BaNb₂O₆ [Pmma] / r²SCAN / minimum Nb–O interatomic distance 1.94 angstrom / minimum Ba–O interatomic distance 2.80 angstrom
SrMg₂Al₂N₄ [Cm] / r²SCAN / minimum Al–N interatomic distance 1.88 angstrom / minimum Mg–N interatomic distance 2.02 angstrom / minimum Sr–N interatomic distance 2.67 angstrom
MnGe₂Se₄ [R3̄m] / r2SCAN+rVV10 / minimum Ge–Se interatomic distance 2.55 angstrom / minimum Mn–Se interatomic distance 2.58 angstrom
Hf₄BN₃ [Pm3̄m] / r²SCAN / minimum Hf–B interatomic distance 2.30 angstrom / minimum Hf–N interatomic distance 2.30 angstrom
TlPt2Se3 [P-3m1] / r²SCAN / minimum Pt–Se interatomic distance 2.48 angstrom / minimum Tl–Pt interatomic distance 2.99 angstrom
MnCu₃ [Pm3̄m] / r²SCAN / minimum Mn–Cu interatomic distance 2.60 angstrom
SrSc₃(BO₃)₄ [R32] / r²SCAN / minimum B–O interatomic distance 1.36 angstrom / minimum Sc–O interatomic distance 2.04 angstrom / minimum Sr–O interatomic distance 2.55 angstrom
Ca₂HfS₄ [Cmmm] / r²SCAN / minimum Hf–S interatomic distance 2.56 angstrom / minimum Ca–S interatomic distance 2.80 angstrom
KScS₂ [R3̄m] / r²SCAN / minimum Sc–S interatomic distance 2.62 angstrom / minimum K–S interatomic distance 3.14 angstrom
NaH₂PO₄·H₂O [Pna2₁] / r²SCAN / minimum H–O interatomic distance 0.97 angstrom / minimum P–O interatomic distance 1.50 angstrom / minimum Na–O interatomic distance 2.34 angstrom
normal spinel Mg₂TiO₄ [Fd3̄m] / r²SCAN / minimum Ti–O interatomic distance 1.84 angstrom / minimum Mg–O interatomic distance 2.08 angstrom
ZnNiSnF₆ [P312] / r2SCAN+U / minimum Ni–F interatomic distance 2.01 angstrom / minimum Zn–F interatomic distance 2.03 angstrom / minimum Sn–F interatomic distance 2.41 angstrom